First-principles data

Ag4GaSi3Y2 (#38)
functional: DFT-LDA
remark: doubtful: it includes the strain energy of another functional's geometry
mixing energy relative to YAg2Si2 and YAg2Ga2 in the I4/mmm structure: -9.838 meV atom⁻¹

Ag2GaSiY (#63)
functional: DFT (PBEsol)
remark: doubtful: two programs disagree under PBEsol
mixing energy relative to YAg2Si2 and YAg2Ga2 in the I4/mmm structure: -7.399 meV atom⁻¹